## changchengite (BiIrS)
G0W0 with spin-orbit coupling results
theoretical E_gap: 1.08 eV

## FeIrBr₆ (P3̄1c)
HSE06 results
theoretical E_gap: 1.94 eV

## BaSiTeO₆ (P312)
HSE06 with spin-orbit coupling results
theoretical E_gap: 5.28 eV

## Rb2WSe4 (Pnma)
HSE06 results
theoretical E_gap: 2.00 eV

## CoC₆N₆H₃ (P3̄1m)
HSE06 results
theoretical E_gap: 6.77 eV

## Hf₂N₂S (Immm)
an optimally tuned hybrid with spin-orbit coupling results
theoretical E_gap: 3.17 eV

## MgIn2GeN4 (Pmn21)
r²SCAN+rVV10 results
theoretical E_gap: 1.45 eV

## K6ZnSe4 (P63mc)
HSE06 results
theoretical E_gap: 2.58 eV

## SnSb2O5 (Pnma)
HSE06 results
theoretical E_gap: 2.29 eV

## Li₂Fe₃F₈ (P1̄)
r²SCAN+U results
theoretical E_gap: 3.13 eV

## YThAs₂ (R3̄m)
r²SCAN+rVV10 results
theoretical E_gap: 0.00 eV

## NaCaBe₂(BO₃)₂F (Cc)
DD-RSH-CAM results
theoretical E_gap: 9.73 eV

## pyrochlore Sc₂Ge₂O₇
r²SCAN0 results
theoretical E_gap: 6.78 eV

## Zn3Al2S6 (R3)
HSE06 results
theoretical E_gap: 3.85 eV

## LaNi₂B₂ (C2/c)
r²SCAN results
theoretical E_gap: 0.00 eV

## Ag₃SnTe₃ (P2₁/c)
HSE06 results
theoretical E_gap: 0.86 eV

## BZT (Ba₃ZnTa₂O₉)
DD-r²SCANH with spin-orbit coupling results
theoretical E_gap: 5.75 eV

## Be2GeSiP4 (I-4)
HSE06 results
theoretical E_gap: 1.56 eV

## Ba₂Sc₂O₅ (Pbam), start: r²SCAN
GW (G0W0 from r²SCAN) results
theoretical E_gap: 4.59 eV

## BaSnS₃ (Pnma)
DD-r²SCANH with spin-orbit coupling results
theoretical E_gap: 1.96 eV

## Y3As2Te (Immm)
r²SCAN results
theoretical E_gap: 0.00 eV

## K₂Ga₄O₇ (P3̄1m)
PBE0 results
theoretical E_gap: 5.59 eV

## Rb2Ta4O11 (R-3c)
r²SCANh results
theoretical E_gap: 4.59 eV

## Y₃TaO₇ (C222₁)
HSE06 results
theoretical E_gap: 5.18 eV

## SrLaMgSbO6 (Pc)
HSE06 results
theoretical E_gap: 5.45 eV

## Ti3In2N (P4132)
r²SCAN results
theoretical E_gap: 0.00 eV

## wurtz-stannite AgCd₂GaS₄
DD-RSH-CAM with spin-orbit coupling results
theoretical E_gap: 2.81 eV
observed: optical gap 2.15 eV (orthorhombic, 300 K)

## AlSiCN (P3m1)
r²SCAN results
theoretical E_gap: 3.57 eV

## Cu₃BS₄ (I4̄2m)
r²SCAN results
theoretical E_gap: 0.00 eV

## PbZrO₄ (Cmmm)
r²SCAN+rVV10 results
theoretical E_gap: 1.49 eV

## GeSeS (P2₁/c)
r²SCAN results
theoretical E_gap: 2.21 eV

## Be₂SnSiSb₄ (I4̄)
HSE06 results
theoretical E_gap: 0.53 eV